First-principles data

Crystal, Space group, Method, Remark, ΔH_f [eV per atom], experiment
tetragonal SiVW, No. 107, HSE, -, -0.2, -
tetragonal CuRhW₂, No. 139, r²SCAN, -, 0.2, -
cubic GeHfIrLi, No. 216, r²SCAN, -, -0.8, -
orthorhombic Co₄RuSi₄W, No. 65, r²SCAN, -, 0.0, -
tetragonal CdPPt₅, No. 123, r²SCAN, -, -0.4, -
rhombohedral CCuNb₂, No. 166, GGA-PBEsol, -, -0.3, -
Rb3AsO4, P63, HSE, -, -1.7, "Rb3AsO4 (phase not stated): formation enthalpy -1669 kJ/mol (single crystal, 298.15 K)"
ZrPtSn, F-43m, DFT-LDA, -, -1.1, -
L12 Ag₃Mg, -, RPA@r2SCAN, -, -0.1, -
TaPd, P4/mmm, GGA-PBEsol, -, -0.3, -
hexagonal Au₂Sc₃Zn₃, No. 189, TM, doubtful: it includes the strain energy of another functional's geometry, -0.4, -
orthorhombic Bi₂NbTa, No. 25, PET-MAD-S 1.6 (machine-learned potential), -, 0.4, -
CsSnTlCl6, P312, GGA-PBEsol, -, -1.2, -
hexagonal CuGeHf, No. 194, optB88-vdW, -, -0.4, -
trigonal C₅Si₂Ta₂Ti, No. 156, HSE, -, -0.1, -
orthorhombic GaTi, No. 38, GGA-PBEsol, -, -0.5, -